DFT results

According to HSE06 on r2SCAN geometries, an O atom (bonded to 2 In and 2 Ga; 3.30 Å from the defect) at an O vacancy (charge +2; the missing O was bonded to 2 In and 1 Zn; nearest metals Zn at 2.0 Å, In at 2.0 Å, In at 2.6 Å, Ga at 3.1 Å and Ga at 3.2 Å) in InGaZnO₄ quenched into the amorphous state at 270 K ps⁻¹ (remark: such values missed their lab check; a learned potential made the glass) has a ¹⁷O NMR quadrupolar coupling parameter C_Q of 3.80 MHz.